{"compound": "β-TaNO", "space_group": "P21/c", "method": "DFT (LDA)", "calculated band gap [eV]": 1.8, "experiment": "band gap 2.5 eV (approximate value)"}